| crystal | space group | method | result |
|---|---|---|---|
| cesium magnesium bromide | P6_3/mmc, no. 194 | r2SCAN+rVV10 | averaged Cs self-IFC 20 N/m; averaged Mg self-IFC 82 N/m; averaged Br self-IFC 54 N/m |
| cubic CsCdCl3 | Pm-3m | r2SCAN+rVV10 | averaged Cs self-IFC 24 N/m; averaged Cd self-IFC 93 N/m; averaged Cl self-IFC 50 N/m |
| AgMg2AlSe4 | I-42m | r2SCAN+rVV10 | averaged Ag self-IFC 47 N/m; averaged Mg self-IFC 99 N/m; averaged Al self-IFC 177 N/m; averaged Se self-IFC 128 N/m |
| CaV4O10 | Pmm2 | r2SCAN+U | averaged Ca self-IFC 118 N/m; averaged V self-IFC 595 N/m; averaged O self-IFC 253 N/m |
| K6Na2MnW6O24·12H2O | R-3m, no. 166 | r2SCAN+U | averaged K self-IFC 38 N/m; averaged Na self-IFC 62 N/m; averaged Mn self-IFC 430 N/m; averaged W self-IFC 790 N/m; averaged O self-IFC 356 N/m; averaged H self-IFC 271 N/m |
| O′3-type Na3Co2SbO6 | - | r2SCAN+U | averaged Na self-IFC 73 N/m; averaged Co self-IFC 171 N/m; averaged Sb self-IFC 560 N/m; averaged O self-IFC 184 N/m |
| In3O2F5 | Pnma, no. 62 | r2SCAN meta-GGA | averaged In self-IFC 260 N/m; averaged O self-IFC 216 N/m; averaged F self-IFC 113 N/m |
| Ni2Mo3O8 | P63mc | r2SCAN+U | averaged Ni self-IFC 187 N/m; averaged Mo self-IFC 589 N/m; averaged O self-IFC 247 N/m |
| Ba3Al2P4 | Pnma | r2SCAN+rVV10 | averaged Ba self-IFC 64 N/m; averaged Al self-IFC 149 N/m; averaged P self-IFC 116 N/m |
| TaFeSi | Pnma, no. 62 | r2SCAN meta-GGA | averaged Ta self-IFC 221 N/m; averaged Fe self-IFC 180 N/m; averaged Si self-IFC 247 N/m |
| Na4Zr2Si3O12 | R-3c | r2SCAN meta-GGA | averaged Na self-IFC 38 N/m; averaged Zr self-IFC 407 N/m; averaged Si self-IFC 740 N/m; averaged O self-IFC 287 N/m |
| ordered Hg0.25Cd0.75Te | I-42m, no. 121 | r2SCAN+rVV10 | averaged Hg self-IFC 62 N/m; averaged Cd self-IFC 76 N/m; averaged Te self-IFC 105 N/m |
| V23C6 | Fm-3m, no. 225 | r2SCAN meta-GGA | averaged V self-IFC 214 N/m; averaged C self-IFC 205 N/m |
| MgGeTeO6 | P-31c, no. 163 | r2SCAN meta-GGA | averaged Mg self-IFC 106 N/m; averaged Ge self-IFC 457 N/m; averaged Te self-IFC 804 N/m; averaged O self-IFC 269 N/m |
| L12 TiAl3 | Pm-3m | r2SCAN meta-GGA | averaged Ti self-IFC 149 N/m; averaged Al self-IFC 124 N/m |
| hexagonal Y(OH)3 | P63/m | r2SCAN meta-GGA | averaged Y self-IFC 233 N/m; averaged O self-IFC 374 N/m; averaged H self-IFC 286 N/m |
| GdBiO4 | C2/c, no. 15 | r2SCAN meta-GGA | averaged Gd self-IFC 204 N/m; averaged Bi self-IFC 422 N/m; averaged O self-IFC 172 N/m |
| Ca3N2 | R-3c | r2SCAN meta-GGA | averaged Ca self-IFC 122 N/m; averaged N self-IFC 112 N/m |
| Na2PdH4 | I4/mmm | r2SCAN meta-GGA | averaged Na self-IFC 34 N/m; averaged Pd self-IFC 315 N/m; averaged H self-IFC 82 N/m |
| gallium dichloride | Pnna, no. 52 | r2SCAN+rVV10 | averaged Ga self-IFC 124 N/m; averaged Cl self-IFC 82 N/m |
| C4H6CdO2S4 | C2/c | r2SCAN+rVV10 | averaged Cd self-IFC 82 N/m; averaged H self-IFC 231 N/m; averaged C self-IFC 681 N/m; averaged O self-IFC 478 N/m; averaged S self-IFC 206 N/m |
| CdSnF6 | R-3, no. 148 | r2SCAN meta-GGA | averaged Cd self-IFC 168 N/m; averaged Sn self-IFC 566 N/m; averaged F self-IFC 132 N/m |
| K2CdAu4S4 | Ibam, no. 72 | r2SCAN meta-GGA | averaged K self-IFC 24 N/m; averaged Cd self-IFC 77 N/m; averaged Au self-IFC 120 N/m; averaged S self-IFC 150 N/m |
| CuCrHfS4 | Imma, no. 74 | r2SCAN meta-GGA | averaged Cu self-IFC 72 N/m; averaged Cr self-IFC 163 N/m; averaged Hf self-IFC 172 N/m; averaged S self-IFC 152 N/m |
| Ba2CuO2Br | R-3m, no. 166 | r2SCAN+rVV10 | averaged Ba self-IFC 99 N/m; averaged Cu self-IFC 215 N/m; averaged O self-IFC 154 N/m; averaged Br self-IFC 40 N/m |
| Na2NiO2 | Cmc2_1, no. 36 | r2SCAN+U | averaged Na self-IFC 68 N/m; averaged Ni self-IFC 349 N/m; averaged O self-IFC 199 N/m |
| Ba4Nb2TeO12 | R3m, no. 160 | r2SCAN meta-GGA | averaged Ba self-IFC 109 N/m; averaged Nb self-IFC 533 N/m; averaged Te self-IFC 688 N/m; averaged O self-IFC 190 N/m |
| CoPt3 | Pm-3m, no. 221 | r2SCAN meta-GGA | averaged Co self-IFC 107 N/m; averaged Pt self-IFC 199 N/m |
| SrHPO3·H2O | P2_1/c, no. 14 | r2SCAN+rVV10 | averaged Sr self-IFC 119 N/m; averaged H self-IFC 220 N/m; averaged P self-IFC 987 N/m; averaged O self-IFC 379 N/m |
| L12 TmTl3 | - | r2SCAN meta-GGA | averaged Tm self-IFC 52 N/m; averaged Tl self-IFC 55 N/m |
| Cu2C3S3 | P-1 | r2SCAN meta-GGA | averaged Cu self-IFC 92 N/m; averaged C self-IFC 627 N/m; averaged S self-IFC 231 N/m |
| C6H4HgN4S2 | C2/c, no. 15 | r2SCAN+rVV10 | averaged Hg self-IFC 82 N/m; averaged C self-IFC 792 N/m; averaged N self-IFC 602 N/m; averaged H self-IFC 230 N/m; averaged S self-IFC 222 N/m |